Simulation summary

| compound | symmetry | case | theory | remark | result | observed |
|---|---|---|---|---|---|---|
| hexagonal O2Si | P6_222, #180 | - | DFT-PBEsol | - | D_calc 2.400 g cm⁻³; ⟨dNN⟩ 1.617 Å; lattice parameter c 5.567 Å; smallest separation between any silicon atom and another atom 1.617 Å | density = 2.52 g/cm³ (α-quartz (high-temperature form)), a = 4.999, c = 5.457 Å (β-quartz (high temperature), high-temperature phase) |
| Fe3Co | Pm-3m | on the lattice of Fe3Pt | LAK | - | near-Fermi-level density of states (DOS, window half-width ≈ 0.2 eV) 0.718 states/eV per atom; ⟨vF⟩ 3.783 10⁵ m/s; spin polarization around the Fermi energy -56.96 %; largest atomic spin magnetic moment 3.163 μ_B | - |
| monoclinic AlGa2In3P6 | Cm, #8 | - | DFT-r2SCAN | - | average volume per atom 22.9 Å^3/atom | - |
| wurtzite SeZn | P6_3mc, #186 | under biaxial strain of +2% in the (0001) plane | DFT-PBE | doubtful | static εr 11.0 | unstrained SeZn (zincblende, F-43m): static permittivity = 9.2 |
| tetragonal AlCo2Ta | P4/mmm, #123 | - | DFT-r2SCAN | - | average volume per atom 13.1 Å^3/atom | - |
| orthorhombic CoGeRuSi | Pmn2_1, #31 | - | DFT-PBEsol | - | magnetic moment per atom 0.11 μ_B/atom | - |
| Li2FeP2S6 | P312 | +0.5% biaxial strain in the (0001) plane | DFT-PBEsol | - | (0001) out-of-plane strain -0.299 % | - |
| La2CuIn | P4/mmm | on the lattice of La2CuAl | DFT-PBE | - | ⟨dNN⟩ 3.176 Å; average distance from the In site to its 14 nearest neighbors 3.523 Å | - |